Ba2C12HF [P-6m2]; phonons alone in r2SCAN, at 300 K; electron MFP at room temperature (r²SCAN, incl. SOC correction if any): 19.2 nm; phonon contribution to the electrical resistivity at room temperature at the r2SCAN level, with any spin-orbit coupling (SOC) correction included: 9.93 μΩ cm